Ba6MgCu in I4/mmm was studied in r2SCAN, where its density equals 3.745 g/cm³, its mean distance to the nearest neighbour equals 3.755 Å, its lattice constant a equals 6.008 Å, its lattice constant c equals 22.40 Å and its mean distance from the Cu site to its 8 nearest neighbours equals 3.589 Å.

Ba4Pt in Pm-3m was studied in HSE06, where its volume equals 52.8 Å³/atom.

Within PBEsol, TaWO5 in C2/c (in the VWO5 lattice) is found to have a mean distance to the nearest neighbour of 1.849 Å and a mean distance from the Ta site to its 4 nearest neighbours of 1.840 Å.

Within PET-OMat-S+D3(BJ) (machine-learned potential), Hf2N2O in C2/m ((001)-plane biaxial strain: +2%, cell clamped out of plane) is found to have an energy relative to the unstrained cell of 14.34 meV/atom and a mean in-plane stress, positive in tension of 9.331 GPa.